DFT results

r2SCAN+rVV10 run on clean (100) surface of TiN, reaction N2H4 → NHNH2* + H* (dissociative adsorption), 1.16 nm² cell (remark: its electronic state is in doubt) finished: Bader net atomic charge on the reacting Ti atom, transition state = 1.91 e, Bader net atomic charge on the reacting H atom, transition state = 0.47 e